ωB97M(2)//PBE0-D3(BJ) predicts that the gas-phase reaction BH2(NHtBu) → BH2(NH2) + Me2C=CH2 (remark: not checked against measurements) has a single-step enthalpy barrier at 298 K of 340.8 kJ mol⁻¹. HSE06 ΔSCF on r2SCAN+rVV10 geometries gives an O atom (bonded to H and C, and to Hf of the surface) of intact adsorbed acetic acid on bare monoclinic HfO2(-111) (coverage 0.76 per nm²) (remark: its lab check passed, but had no case like this; at best metastable, as a reacted form is lower) a binding energy Eb of the oxygen 1s level with respect to the vacuum level of the surface without adsorbates (calibrated to one measured line) of 538.10 eV and a ΔEB(O 1s) relative to the substrate line of 2.62 eV. LC-ωPBE-D3(BJ)/SMD//B3LYP-D4 predicts that the aqueous cleavage of the Zn-O bond of Zn(OH)(H2O)2-OIn(OH)2(H2O) (a cluster model of an oxide of In, Ga, Zn or Sn, such as IGZO or ITO) by oxalic acid (3 further explicit waters, etchant at 1 mol/L, a path on which the metal first binds the new group) (remark: this method missed its lab check; includes the metal's uptake of water; the metal may hold too few waters; forms with a further bridge, which can be much lower, were left out) has a Gibbs free energy of the reactant complex relative to the separated reactants at 25 °C of -52.6 kJ mol⁻¹, a relative Gibbs energy of TS1 (Zn-O formation, 25 °C, separated reactants taken as zero) of -49.5 kJ mol⁻¹, a free energy of intermediate 1 (bond not yet cleaved, new ligand other than water bound to the metal) at 25 °C with respect to the separated reactants of -68.0 kJ mol⁻¹, a ΔG(IM2) relative to isolated reactants (bond unbroken, new metal-bound group other than H₂O, T = 25 °C) of -94.1 kJ mol⁻¹ and a Gibbs free energy change from the separated reactants to the product complex at 25 °C of -67.9 kJ mol⁻¹. HSE06 on r2SCAN geometries gives 4H-SiC (space group P6₃mc) in which In replaces 2.78% of the Si atoms (1.3×10²¹ cm⁻³) (periodic supercell, dopant charge state q = 0, h site next to 4 C, undoped r2SCAN cell parameters, site point group 3m, SOC not included) (remark: not checked against measurements; another form is close in energy, and other methods may prefer it; its carriers are neither clearly free nor bound) a total magnetization per dopant atom of 1 Bohr magnetons, a magnetic moment of the indium atom of 0.08 Bohr magnetons and a spin magnetic moment on the atoms coordinating In of 0.34 Bohr magnetons. rev-vdW-DF2 gives the reaction CH3CH2CHC* → CH3CHCHC* + H* on Rh(111) (remark: not checked against measurements) a reaction energy with each species adsorbed separately of 0.02 eV. ωB97M-V//r2SCAN+rVV10 predicts that the reaction Sc* + 3 F* + CO(g) → Sc vacancy + ScF3(CO)(g) at a top Sc atom (originally bonded to 5 F) on fivefold site of ScF3(100) (surface area of 1.62 nm² per cell) (remark: not checked against measurements; the vacancy's form may be peculiar to r2SCAN+rVV10) has a net reaction energy per atom removed of 4.89 eV. HSE06 on r2SCAN geometries (VASP) predicts that substitutional S on the Si site at the (6,2) double Shockley stacking fault on the (0001) plane in SiC (carborundum) [P6_3mc] (polytype: 4H, Zhdanov order: towards the Si face, charge: 0, reference: same defect at the cubic site in bulk) (remark: not checked against measurements; a lower structure may be missing) has a relative energy of the site in a cubic-stacked layer 0.9 Å from the fault centre towards the anion-terminated face of -0.082 eV, a segregation energy in a cubic-stacked layer 1.6 Å from the fault centre towards the cation face of -0.089 eV and a segregation energy in a cubic-stacked layer 4.1 Å from the fault centre towards the cation face of -0.101 eV. rev-vdW-DF2 predicts that O adatom layer on CoAl(110) terminated by both Al and Co atoms (in-plane cell area 0.91 nm²) (remark: not checked against measurements; the surface itself rearranges; the program warned about an electronic state) has an average formation energy per adsorbate at a coverage of 13.2 nm⁻², relative to gas-phase O2 of -3.27 eV. r2SCAN+rVV10 gives AlN(10-10), with one OH on each top Al and one H on each top N, after adsorbing 4.3 HCl per nm² (0.93 nm² cell) (remark: a rebuilt layer, which a real surface needn't reach; from a provisional projection; the starting surface has a lower form) a bond-averaged Cl-Al ICOHP for added Cl atoms with Al coordination number 1 of -7.84 eV and a mean Cl-Al bond order (ICOBI) for added Cl bonded to 1 Al of 0.96. harmonic transition-state theory on rev-vdW-DF2 predicts that *CH3C(O)O + *O → *CH2C(O)O + *OH on Ir(111) (remark: this method missed its lab check on barriers) has a log10 of the site-normalized forward rate constant in s⁻¹ at unit coverages, 200 °C of -5.8, a log10 of the site-normalized forward rate constant in s⁻¹ at unit coverages, 300 °C of -2.7, a log10 of the site-normalized forward rate constant in s⁻¹ at unit coverages, 400 °C of -0.5 and a log10 kb (s⁻¹ per site, unit coverages) at 300 °C of 3.9. B2GP-PLYP-D3(BJ)//ωB97X-D3(BJ) predicts that the gas-phase dissociation MoCpMe → MoCp + CH3 (remark: not checked against measurements) has an energy required to break the bond at T = 0 K of 3.16 eV. r2SCAN with HSE06 band edges predicts that molybdenum in an interstitial position in orthorhombic tritantalum pentanitride (remark: a lower state may be missing; less sure for a partly filled d or f shell) has an ε(+2/0) − Ev of 1.88 eV and an Ec − ε(+2/0) of 0.39 eV. r2SCAN+rVV10 predicts that Pca2₁ HfO2 with 6.25% La on cation sites, compensated by vacancies on 1.56% of O sites ((001) film, biaxial strain ε = -3%, one quasi-random cation arrangement in a Hf30La2O63 cell) has a cell volume normalised by the number of cation sites of 32.49 Å³, a mean anion polar displacement (fluorite reference) of 0.309 Å and a mean in-plane stress (tensile positive) of -13.9 GPa. DFT (PBEsol) predicts that rutile TiO2 with 1 Zr for Ti in 8 formula units ((110) film clamped to the lattice of SnO2, space group P1, the ideal rutile cell's axes a ≤ b) (remark: not checked against measurements; functionals give different space groups; for one orientation of the dopants; undoped rutile TiO2 comes out much too soft; includes local shifts around the defects) has an avg. Ti polar shift ∥ a of 0.018 Å, an average polar displacement of Ti along b of 0.028 Å and a polar displacement parallel to c averaged over titanium sites of 0.142 Å. RPBE predicts that H at the Σ3 symmetric tilt boundary with (112) boundary plane and [1-10] tilt axis in fcc Al (solute coverage of one atom per 0.78 nm²) (remark: only its sign in r2SCAN was checked against measurements) has a Rice-Wang change in cleavage work per impurity atom (negative when embrittling), impurity left in place on cleavage of -0.42 eV. PBEsol on rescaled r2SCAN geometries (VASP) gives interstitial helium at an intrinsic stacking fault on the (111) plane of AlSb (aluminium antimonide) [F-43m] (charge state 0) (remark: not checked against measurements) a minimum segregation energy over the fault sites (E_seg < 0 when bound) of -0.111 eV. RPBE on r2SCAN geometries gives tungsten-site nickel in WC (tungsten monocarbide) [P-6m2] (remark: not checked against measurements) an E_sol(Ni), μ_Ni = E_bulk(Ni), μ_W = E_bulk(W) of 3.26 eV. HSE06-D3(BJ)//r2SCAN+rVV10 gives the reaction O-H* + HfCl4 → O-HfCl3* + HCl (first ligand exchange) on hydroxylated MgO(111) with 13.1 bridging OH per nm² (A = 0.91 nm² per surface cell) (remark: not checked against measurements) a ΔE_ads before reaction (negative if bound) of -2.96 eV, a ΔE_rxn from the separated reactants to the separated products of -2.43 eV, a reaction energy ΔE, separated reactants → adsorbed products (before desorption) of -2.89 eV and a desorption energy E_des (gaseous product) of 0.46 eV. ωB97X-D3(BJ) gives gaseous Ta(OEt) (name: ethoxotantalum) a Hirshfeld charge of the tantalum atom of 0.07 e, a Hirshfeld partial charge of the ethoxo group of -0.07 e, a spin population (Hirshfeld) of the tantalum atom of 2.00 and a Hirshfeld spin population on the ethoxy ligand of 0.00. HSE06-D3(BJ)//r2SCAN+rVV10 gives the reaction Mo(CO)6 → Mo(CO)5* + CO at a full inhibitor layer of pivalic acid (bound by tBuCOOH + OH* → C5H9O2* + H2O; 3.6 per nm²) on OH-terminated amorphous Al2O3 (7.2 OH nm⁻²) (A = 1.11 nm² per cell) (remark: not checked against measurements; from a constrained structure, not a true saddle; one patch of a glass that a learned potential made; the slab has a lower form) an ETS relative to the separated reactants of 5.79 eV and an Ea from the adsorbed state of 6.19 eV. DFT-LDA predicts that a 4-layer MoSe2 slab with the stacking sequence AbA/BcB/CaC/BcB (atomic planes listed from the bottom, A/B/C for anions and a/b/c for cations) (remark: not checked against measurements) has a lattice parameter fixed to that of the isolated monolayer of 3.244 Å, a dipole potential step (upper vacuum relative to lower vacuum) of -69.0 mV and an OOP 2D polarization (positive when pointing up) of -0.611 pC/m. r2SCAN meta-GGA predicts that Cu substituting for Si at the (211) twin boundary in C11b MoSi2 (one solute atom per 0.85 nm²) (remark: not checked against measurements) has an E_seg,min (from a substitutional site in bulk MoSi2, negative if bound) of -1.05 eV. optB86b-vdW on r2SCAN geometries predicts that vacancy-assisted tungsten migration in Hf (hafnium metal) [P6_3/mmc] (on the Hf sublattice, in a pair with one Hf vacancy) (remark: the same calculation in r2SCAN missed its lab check on differences between solutes) has an activation energy of diffusion with equilibrium vacancies of 3.02 eV and a diffusion activation energy at constant vacancy concentration of 0.69 eV. PBE0-D3(BJ)/SMD//B3LYP-D4 with no outer waters and a literature proton hydration energy gives the deprotonation of NH3OH⁺ to NH2OH and H⁺ in aqueous solution (ligand, in any protonation state: hydroxylamine) (remark: the same calculation in ωB97M-V/SMD missed its lab check; the method's mean absolute error on like measurements is 3.8 log units) a pK_a at 25 °C of 2.8.